optPBE-vdW predicts that a neutral cadmium monovacancy (site 1 of 2) in MgCd2Zn5O8 [#6] (calculated in a cell of 32 atoms) (remark: doubtful: the moment doesn't fit the electron count, so bands are partly filled on this k-mesh) has a net spin magnetic moment per cell of 1.752 μB and a maximum local spin moment of 0.361 μB.
r²SCAN+rVV10 gives hafnium on the magnesium site (3-fold site) in hexagonal Mg3BN3 (1-in-18 replacement) (remark: doubtful) a net spin magnetic moment per cell of 0.244 μB and a maximum local spin moment of 0.052 μB.
r²SCAN+rVV10 gives antimony on the sulfur site in BaLa2S4 [#122] (1-in-16 replacement) a net spin magnetic moment per cell of 1 μB and a maximum local spin moment of 0.345 μB.
AM05 predicts that a neutral Co-on-S antisite in CoPS [Pmn21] (24-atom cell) has a net spin magnetic moment per cell of 1 μB and a maximum local spin moment of 1.161 μB.
LDA gives chlorine on the sulfur site (site 2 of 10) in CuZn3InS5 [#1] (with 10% chlorine) (remark: doubtful) a net spin magnetic moment per cell of 0.447 μB and a maximum local spin moment of 0.212 μB.
EV93 gives a neutral lutetium monovacancy in LuSi2NbO8 [#82] (calculated in a cell of 60 atoms) a net spin magnetic moment per cell of 3.003 μB and a maximum local spin moment of 0.298 μB.
N12 gives a neutral thallium monovacancy in TlTaF6 [#148] (calculated in a cell of 32 atoms) (remark: doubtful) a net spin magnetic moment per cell of 0.001 μB and a maximum local spin moment of 0.000 μB.
r²SCAN gives a neutral antimony monovacancy (site 2 of 2) in Al4PAsSb2 [#82] (calculated in a cell of 40 atoms) a net spin magnetic moment per cell of 1 μB and a maximum local spin moment of 0.068 μB.
LC-ωPBE gives Mn substituting for Sn in rock-salt SnTe [Fm-3m] (1 in 16) a net spin magnetic moment per cell of 5 μB and a maximum local spin moment of 4.706 μB.
TASK predicts that a neutral potassium monovacancy in K2SrNiN6O12 [#202] (calculated in a cell of 44 atoms) has a net spin magnetic moment per cell of 3 μB and a maximum local spin moment of 1.174 μB.
HSE12s gives Mn substituting for V (site 3 of 3) in V5S8 [C2/m] (1 in 10) a net spin magnetic moment per cell of 20 μB and a maximum local spin moment of 3.828 μB.
optB88-vdW predicts that silicon on the aluminum site (site 2 of 5) in Ga3Al5N7P [#156] (1-in-15 replacement) (remark: doubtful) has a net spin magnetic moment per cell of 0.467 μB and a maximum local spin moment of 0.051 μB.